Calculated properties

NH2/NH-terminated β-Si3N4(0001) (6.0 and 6.0 nm⁻², respectively), etch step (*N)2(*NH)SiF + HF(g) + NH3(g) → (*N)2SiF2···*NH2 + NH3(g) (HF adding across the Si-N back bond (to *NH), with NH3 as the proton's relay), 1.50 nm² surface cell by transition-state theory on r²SCAN+rVV10 (remark: this method missed its lab check on barriers) => log10 of the first-order rate constant in s⁻¹ for reaction of the adsorbed reactant at 25 °C -14.5, log10 of the first-order rate constant in s⁻¹ for reaction of the adsorbed reactant at 250 °C -3.2, log10 of the first-order rate constant in s⁻¹ for reaction of the adsorbed reactant at 600 °C 2.7
otherwise clean 1 ML Ge/Si(001)-(2×1), reaction Si2H5* → SiH2* + SiH3* (decomposition of an adsorbed fragment; the group's SiH3 moves to a surface Ge atom that is three or more bonds from its site, and its Si atom bonds to a surface Ge atom that is two bonds from its site) at the two atoms of one dimer (Ge-Si2H5 and Ge-H), 2.36 nm² surface cell by transition-state theory on r²SCAN+rVV10 (remark: this method missed its lab check on barriers; a lower path may exist; a state with two lone dangling bonds may have a lower, spin-polarized form; the reference surface relaxed to a lower form) => log10[k(600 °C)/s⁻¹] -0.3
otherwise clean Si(001)-2×1, reaction F* + H* → HF(g) (recombinative desorption) at facing atoms of two dimer rows (Si-F and Si-H), 2.36 nm² cell by transition-state theory on rev-vdW-DF2//r²SCAN+rVV10 (remark: r2SCAN+rVV10 missed its lab check on barriers; a state with two lone dangling bonds may have a lower, spin-polarized form) => log10[k(400 °C)/s⁻¹] -4.6, log10[k(600 °C)/s⁻¹] -0.4, log10[k(800 °C)/s⁻¹] 2.2, log10[k(1000 °C)/s⁻¹] 4.1
Ge(111), with one H on each top Ge atom, etch step (*Ge)GeF3 → *GeF + GeF2(g) (GeF2 leaving), 1.25 nm² cell by transition-state theory on RPBE//r²SCAN+rVV10 (remark: r2SCAN+rVV10 missed its lab check on barriers) => barrier-crossing rate constant at 25 °C, expressed as log10(k/s⁻¹) -3.6, barrier-crossing rate constant at 250 °C, expressed as log10(k/s⁻¹) 3.5, barrier-crossing rate constant at 600 °C, expressed as log10(k/s⁻¹) 7.3
OH-terminated amorphous SiO2 (4.1 OH nm⁻²), reaction O-H* + O-B(OEt)2* → (O)2B(OEt)* + EtOH (later ligand exchange; following O-H* + B(OEt)3 → O-B(OEt)2* + EtOH; the grafted B is bonded to one O of the surface), 1.45 nm² supercell by transition-state theory on r²SCAN+rVV10 (remark: this method missed its lab check on barriers; one patch of a glass that a learned potential made; the products lie above the transition state) => lg(k/s⁻¹) for passage through the transition state at 100 °C 0.8, lg(k/s⁻¹) for passage through the transition state at 200 °C 3.0, lg(k/s⁻¹) for passage through the transition state at 300 °C 4.4, lg(k/s⁻¹) for passage through the transition state at 400 °C 5.4
LiF (100), ligand transfer F* + BCl3 → Cl* + BFCl2, which hands Cl to a top Li atom (originally bonded to 5 F), 1.18 nm² surface cell by transition-state theory on HSE06-D3(BJ)//r²SCAN+rVV10 (remark: r2SCAN+rVV10 missed its lab check on barriers; a lower path may exist; the saddle may be that of another motion) => log10 of the first-order rate constant in s⁻¹ for reaction of the adsorbed reactant at 150 °C 6.2, log10 of the first-order rate constant in s⁻¹ for reaction of the adsorbed reactant at 250 °C 7.4, log10 of the first-order rate constant in s⁻¹ for reaction of the adsorbed reactant at 350 °C 8.3
AlN(10-10), with one NH2 on each top Al and one H on each top N, reaction N-AlMe(OiPr)* + N2H4 → N-Al(OiPr)(NHNH2)* + CH4 (co-reactant's ligand exchange; following N-H* + AlMe2(OiPr) → N-AlMe(OiPr)* + CH4; the grafted Al is bonded to one N and one NH2 of the surface), 0.93 nm² cell by transition-state theory on rev-vdW-DF2//r²SCAN+rVV10 (remark: r2SCAN+rVV10 missed its lab check on barriers; a higher saddle may lie on the way; a lower path may exist) => log₁₀ of the first-order rate constant for reaction from the adsorbed state, in s⁻¹, at 300 °C -0.4, log₁₀ of the first-order rate constant for reaction from the adsorbed state, in s⁻¹, at 400 °C 1.6
hydroxylated α-Al2O3 ((0001)) with surface densities of 5.1 terminal and 5.1 bridging OH per nm², reaction O-H* + SiH(NMe2)3 → O-SiH(NMe2)2* + HNMe2 (first ligand exchange), 1.37 nm² surface cell by transition-state theory on rev-vdW-DF2//r²SCAN+rVV10 (remark: r2SCAN+rVV10 missed its lab check on barriers; a lower path may exist) => log₁₀ of the first-order rate constant for reaction from the adsorbed state, in s⁻¹, at 100 °C 0.5, log₁₀ of the first-order rate constant for reaction from the adsorbed state, in s⁻¹, at 200 °C 3.0, log₁₀ of the first-order rate constant for reaction from the adsorbed state, in s⁻¹, at 300 °C 4.7, log₁₀ of the first-order rate constant for reaction from the adsorbed state, in s⁻¹, at 400 °C 5.8
hydroxylated m-HfO2(-111) surface with 2.3 nm⁻² terminal and 2.3 nm⁻² bridging OH, reaction O-H* + GeCl4 → O-GeCl3* + HCl (first ligand exchange), 1.31 nm² supercell by transition-state theory on r²SCAN+rVV10 (remark: this method missed its lab check on barriers; other bonds change too; the products lie above the transition state; the saddle may be that of another motion) => log k (k in s⁻¹) for crossing the barrier from an intermediate, 100 °C -0.1, log k (k in s⁻¹) for crossing the barrier from an intermediate, 200 °C 2.8, log k (k in s⁻¹) for crossing the barrier from an intermediate, 300 °C 4.7, log k (k in s⁻¹) for crossing the barrier from an intermediate, 400 °C 6.0
Si2N2O (amorphous, surface groups per nm²: 1.7 NH2, 3.4 OH, 3.4 NH), etch step (*NH)2(*O)Si(OH) + HF(g) + NH3(g) → (*NH)2SiF(OH) + *OH + NH3(g) (HF breaking the Si-O back bond, with NH3 as the proton's relay), fourfold-coordinated Si, initially 1.62/1.66 Å from its O neighbors and 1.70/1.73 Å from its N neighbors, 1.66 Å bond dissociates, 1.18 nm² simulation cell by transition-state theory on RPBE//r²SCAN+rVV10 (remark: r2SCAN+rVV10 missed its lab check on barriers; a higher saddle may lie on the way; a proton is already shared or passed in the adsorbed state; its edge-sharing tetrahedra may be unusually reactive; one patch of a glass that a learned potential made; one site of one small amorphous model; the surface is metastable, as it has a lower form) => base-10 logarithm of the first-order rate constant in s⁻¹ for reaction of the adsorbed reactant at 25 °C -15.9, base-10 logarithm of the first-order rate constant in s⁻¹ for reaction of the adsorbed reactant at 250 °C -3.6, base-10 logarithm of the first-order rate constant in s⁻¹ for reaction of the adsorbed reactant at 600 °C 2.8
Re(0001) with a terrace F coverage of 8.6 nm⁻², etch step *ReF4 + *F → ReF5(g) (the Re is an adatom, and takes F from the terrace), 1.05 nm² surface cell by transition-state theory on RPBE//r²SCAN+rVV10 (remark: not checked against measurements; the products lie above the transition state; the reference surface relaxed to a lower form; the surface rearranged as it relaxed) => lg(k/s⁻¹) for passage over the barrier at 25 °C 2.7, lg(k/s⁻¹) for passage over the barrier at 250 °C 6.8, lg(k/s⁻¹) for passage over the barrier at 600 °C 8.9
bare InP(110) surface, reaction H2O → OH* + H* (dissociative adsorption), 1.47 nm² surface cell by transition-state theory on ωB97M-V//r²SCAN+rVV10 (remark: r2SCAN+rVV10 missed its lab check on barriers) => log₁₀ of the first-order rate constant for reaction from the adsorbed state, in s⁻¹, at 400 °C 2.0
ZnF2(110) with one added ZnF2 unit, ligand transfer F* + AlCl(CH3)2 → CH3* + AlFCl(CH3), which hands CH3 to the added Zn atom (originally bonded to 5 F), 1.65 nm² cell by transition-state theory on r²SCAN+rVV10 (remark: this method missed its lab check on barriers; a higher saddle may lie on the way; a surface atom is also pulled from its site; the products lie above the transition state) => log10 of the first-order rate constant in s⁻¹ for reaction of the adsorbed reactant at 150 °C 7.9, log10 of the first-order rate constant in s⁻¹ for reaction of the adsorbed reactant at 250 °C 8.8, log10 of the first-order rate constant in s⁻¹ for reaction of the adsorbed reactant at 350 °C 9.5
GaN(10-10) surface without adsorbates, reaction Mg(C5H5)2(g) → MgC5H5* + C5H5* (dissociative adsorption; MgC5H5 goes to the N atom and C5H5 to the Ga atom) at two top atoms that face each other across a trough (bare Ga and bare N), 1.32 nm² surface cell by transition-state theory on HSE06-D3(BJ)//r²SCAN+rVV10 (remark: r2SCAN+rVV10 missed its lab check on barriers; a higher saddle may lie on the way; a lower path may exist; crowded by its periodic images; the saddle covers only a later part of the step) => log10 k_IS→TS (k in s⁻¹, IS = start of the path) at 700 °C 10.8, log10 k_IS→TS (k in s⁻¹, IS = start of the path) at 900 °C 11.2, log10 k_IS→TS (k in s⁻¹, IS = start of the path) at 1100 °C 11.5
fluorinated bixbyite In2O3(111), with 10.1 F per nm², etch step *InF3 + *O + HF(g) + H2O(g) → *InF3-F + *O-H + H2O(g) (HF splitting its H-F bond over InF3 and O, with H2O as the proton's relay), at a site with one In that starts bonded to O at 2.09, O at 2.17, O at 2.29, F at 2.11, F at 2.16 and F at 2.24 Å, 1.78 nm² cell by transition-state theory on HSE06-D3(BJ)//r²SCAN+rVV10 (remark: not checked against measurements; a higher saddle may lie on the way; a lower path may exist; a surface atom is also pulled from its site; the products lie above the transition state; the surface has many forms, and lower ones may exist) => base-10 logarithm of the first-order rate constant in s⁻¹ for reaction of the adsorbed reactant at 25 °C -12.5, base-10 logarithm of the first-order rate constant in s⁻¹ for reaction of the adsorbed reactant at 250 °C -1.5, base-10 logarithm of the first-order rate constant in s⁻¹ for reaction of the adsorbed reactant at 600 °C 4.3
bare Cu(111), reaction SiCl4 → SiCl3* + Cl* (dissociative adsorption), 0.88 nm² cell by transition-state theory on r²SCAN+rVV10 (remark: this method missed its lab check on barriers) => log₁₀ of the first-order rate constant for reaction from the adsorbed state, in s⁻¹, at 300 °C 6.3, log₁₀ of the first-order rate constant for reaction from the adsorbed state, in s⁻¹, at 400 °C 7.3
GaF3(01-12) at its fivefold site, ligand transfer F* + BBr3 → Br* + BFBr2, which hands Br to a top Ga atom (originally bonded to 5 F), 2.01 nm² cell by transition-state theory on r²SCAN+rVV10 (remark: this method missed its lab check on barriers; a lower path may exist; the products lie above the transition state; the saddle may be that of another motion) => log10 of the first-order rate constant in s⁻¹ for reaction of the adsorbed reactant at 150 °C 11.1, log10 of the first-order rate constant in s⁻¹ for reaction of the adsorbed reactant at 250 °C 11.4, log10 of the first-order rate constant in s⁻¹ for reaction of the adsorbed reactant at 350 °C 11.7
otherwise bare InAs(110), reaction H* + H* → H2(g) (recombinative desorption) at two bonded surface atoms (In-H and As-H), 1.57 nm² surface cell by transition-state theory on ωB97M-V//r²SCAN+rVV10 (remark: r2SCAN+rVV10 missed its lab check on barriers) => log10[k(400 °C)/s⁻¹] 1.1, log10[k(550 °C)/s⁻¹] 3.3, log10[k(700 °C)/s⁻¹] 4.8
clean (111) surface of Pt, reaction C5H5* + H* → CpH (ligand's removal by adsorbed hydrogen; following CpH → C5H5* + H*), 1.07 nm² surface cell by transition-state theory on r²SCAN+rVV10 (remark: not checked against measurements; its electronic state is in doubt; the products lie above the transition state) => log10[k(100 °C)/s⁻¹] 0.7, log10[k(200 °C)/s⁻¹] 3.3, log10[k(300 °C)/s⁻¹] 5.0, log10[k(400 °C)/s⁻¹] 6.2